According to DFT-PBEsol, a (11-20)-oriented surface of In3PSb2 (P3m1, no. 156) (8.9 Å film) has a surface energy of 0.42 J/m^2.
At the DFT-PBEsol level, a (110)-oriented surface of VAuZn2 intermetallic (P4/mmm, no. 123) (5.8 Å film) shows a surface energy of 1.52 J/m^2.
At the PBEsol+D3(BJ) level, a (10-10)-oriented surface of lead calcium fluoride PbCa2F6 (P-3m1, no. 164) (13.7 Å film) (remark: doubtful: it includes the strain energy of another functional's geometry) shows a surface energy of 0.96 J/m^2.
At the DFT-PBE level, the (11-20) surface of Ga2Al2SbAs3 (R3m) (6.2 Å film) shows a surface energy of 0.59 J/m^2.
At the DFT-PBE level, a (110)-oriented surface of B1 CsI (13.5 Å film) (remark: doubtful: it includes the strain energy of another functional's geometry) shows a surface energy of 0.13 J/m^2.
According to PET-MAD-S 1.6 (machine-learned potential), a (0001)-oriented surface of TaGeSi (P3_212, no. 153) (11.2 Å film) has a surface energy of 1.97 J/m^2.
According to DFT-PBEsol, the (11-20) surface of NaNbO3 (R3c) (5.5 Å film) has a surface energy of 0.77 J/m^2.
At the r²SCAN+SOC level, a (11-20)-oriented surface of α-MoB2 (7.5 Å film) (remark: doubtful: it includes the strain energy of another functional's geometry) shows a surface energy of 2.32 J/m^2.
At the PET-OMAD-S (machine-learned potential) level, a (010)-oriented surface of TiMo2 intermetallic (Fmmm, no. 69) (4.6 Å film) shows a surface energy of 2.46 J/m^2.
According to DFT-r2SCAN, a (0001)-oriented surface of zirconium nitride Zr3N2 (R-3c, no. 167) (5.2 Å film) (remark: doubtful: it includes the strain energy of another functional's geometry) has a surface energy of 2.59 J/m^2.
At the DFT-PBE level, a (010)-oriented surface of NbW intermetallic (Cmmm, no. 65) (11.4 Å film) shows a surface energy of 2.65 J/m^2.
At the SevenNet-0 (machine-learned potential) level, a (100)-oriented surface of tungsten molybdenum silicide WMoSi4 (C2/m, no. 12) (11.7 Å film) shows a surface energy of 1.18 J/m^2.
In the lab, Ag (Fm-3m) shows a mean surface energy of 1.13 J/m². According to DFT-r2SCAN, a (10-10)-oriented surface of hcp Ag (12.4 Å film) (remark: doubtful: it includes the strain energy of another functional's geometry) has a surface energy of 0.93 J/m^2.
At the RPBE level, a (110)-oriented surface of CsCl-type CaCd (10.7 Å film) (remark: doubtful: it includes the strain energy of another functional's geometry) shows a surface energy of 0.69 J/m^2.
Experiment gives SiO2 (amorphous) a mean surface energy of 0.26 J/m² (296 K, total surface energy (enthalpy), heat of solution). According to revTPSS, a (100)-oriented surface of SiO2 (P2_1, no. 4) (13.1 Å film) (remark: doubtful: it includes the strain energy of another functional's geometry) has a surface energy of 1.84 J/m^2.
According to AM05, a (110)-oriented surface of tantalum titanium carbide TaTiC2 (P4/mmm, no. 123) (6.6 Å film) (remark: doubtful: it includes the strain energy of another functional's geometry) has a surface energy of 1.81 J/m^2.